Relaxed structures from a DFT study of Ge on Zr's site next to Ta on Zr's site in ZrO2 (P21/c)

They can include metastable forms, forms that only their symmetry keeps from distorting, and reference structures, such as a clean host or a free molecule. Many lattices were held, and may come from another functional. Learned potentials proposed many of the starting structures, and made any amorphous part.

A supercell with the defect (1 Ge, 96 O, 1 Ta and 46 Zr atoms, net moment 1 μB), relaxed in HSE06:
144
Lattice="-4.2917 -10.4497 -5.2508 4.2917 -10.4497 5.2508 -11.1685 5.2249 5.2802" pbc="T T T"
Ta -3.4 -10.217 -3.748
O -4.908 -9.164 -2.757
O -4.465 -11.733 -2.466
O -4.506 -6.601 -2.498
O -2.65 -9.575 -1.903
O -2.623 -14.78 -1.821
O -7.761 -9.539 -1.828
O -2.619 -4.336 -1.832
Zr -6.071 -10.678 -1.494
Zr -6.061 -5.454 -1.525
Zr -3.813 -13.278 -1.088
Zr -8.97 -8.058 -1.081
Zr -3.813 -8.058 -1.091
O -2.083 -17.431 -0.803
O -7.269 -12.161 -0.764
O -2.106 -12.159 -0.79
O -2.107 -6.951 -0.793
O -12.399 -6.944 -0.77
O -7.258 -6.936 -0.775
O -5.378 -14.412 -0.113
O -0.228 -14.397 -0.124
O -10.538 -9.173 -0.099
O -5.38 -9.177 -0.119
O -0.249 -9.176 -0.143
O -10.523 -3.956 -0.104
O -5.367 -3.95 -0.123
O -0.221 -3.928 -0.128
O -0.136 -19.615 0.04
O -10.076 -6.494 0.146
O -4.92 -6.493 0.126
O -4.939 -11.726 0.15
O -3.049 -13.956 0.799
O -3.04 -8.753 0.779
O -8.195 -8.746 0.805
O -13.325 -3.641 0.844
O -8.194 -3.513 0.808
O -3.024 -3.489 0.776
Zr -1.321 -18.091 1.097
Zr -6.511 -12.857 1.123
Zr -1.341 -12.849 1.106
Zr -11.659 -7.615 1.114
Zr -6.49 -7.615 1.114
Zr -1.347 -7.598 1.1
Zr -11.643 -2.4 1.128
Zr -6.49 -2.383 1.119
Zr -1.296 -2.351 1.116
Zr -4.239 -15.46 1.538
Zr 0.914 -15.456 1.519
Zr -4.251 -10.235 1.542
Zr 0.847 -10.213 1.478
Zr -9.397 -5.003 1.541
Zr -4.234 -4.981 1.52
Zr 0.918 -4.987 1.524
Zr -4.241 0.222 1.539
Zr -9.407 -10.228 1.555
O -2.528 -16.566 1.834
O -2.537 -11.353 1.844
O -12.899 -6.087 1.843
O -2.534 -6.111 1.833
O -7.703 -11.363 1.873
O -7.701 -6.138 1.859
O -7.693 -0.895 1.856
O -2.533 -0.905 1.86
O -5.803 -14.335 2.519
O -0.65 -14.34 2.505
O -10.963 -9.1 2.529
O -5.811 -9.11 2.518
O -0.663 -9.097 2.49
O -10.966 -3.888 2.524
O -5.808 -3.882 2.506
O -0.646 -3.844 2.509
O -5.81 1.344 2.518
O -0.209 -11.799 2.747
O -5.354 -6.566 2.747
O -5.347 -17.018 2.763
O -10.512 -11.767 2.79
O -5.366 -11.794 2.778
O -10.551 -6.564 2.766
O -0.209 -6.557 2.759
O -10.513 -1.354 2.771
O -5.364 -1.338 2.769
O -8.621 -14.782 3.44
O -3.472 -14.773 3.427
O 1.601 -9.616 3.42
O -8.629 -9.545 3.443
O -3.472 -9.548 3.42
O -8.637 -4.327 3.435
O -3.472 -4.313 3.408
O -8.645 0.92 3.432
Zr -6.921 -15.896 3.739
Zr -1.769 -10.674 3.737
Zr -6.92 -5.45 3.741
Zr -12.089 -5.445 3.735
Zr -1.773 -5.44 3.736
Zr -6.937 -0.212 3.747
Zr -12.073 -10.673 3.757
Zr -6.945 -10.697 3.757
Zr -12.068 -0.215 3.754
Zr -9.872 -13.34 4.169
Zr -4.673 -13.287 4.166
Zr 0.481 -13.29 4.152
Zr -9.829 -8.058 4.179
Zr -4.676 -8.057 4.156
Zr 0.469 -8.047 4.168
Zr -9.823 -2.832 4.17
Zr -4.684 -2.843 4.174
Zr -9.849 2.438 4.163
O 2.244 -12.154 4.447
O -8.147 -12.194 4.509
O -2.967 -12.156 4.48
O -8.138 -6.92 4.505
O -2.962 -6.936 4.464
O -8.128 -1.709 4.476
O -6.244 -9.181 5.147
O -1.088 -9.183 5.133
O -6.254 -3.96 5.132
O -10.945 -11.711 5.406
O -5.802 -11.725 5.402
O -0.626 -11.721 5.384
O -10.951 -6.489 5.395
O -5.787 -6.497 5.359
O -0.627 -6.504 5.382
O -10.95 -1.256 5.404
O -5.795 -1.265 5.399
O -10.788 3.948 5.607
O -3.911 -8.737 6.047
O 1.242 -8.735 6.049
O -3.911 -3.53 6.046
O -9.061 -8.746 6.068
O -9.083 -3.513 6.074
O -9.04 1.701 6.07
Zr -7.317 -7.636 6.37
Zr -2.209 -7.611 6.368
Zr -7.349 -2.386 6.384
Zr -5.107 -10.224 6.8
Zr -5.147 -5.019 6.826
O -8.569 -11.386 7.124
O -8.585 -6.136 7.13
O -3.384 -6.119 7.1
O -8.556 -0.897 7.118
O -6.617 -3.804 7.74
O -6.701 -9.15 7.771
O -6.165 -6.644 7.944
Ge -8.128 -5.53 8.828
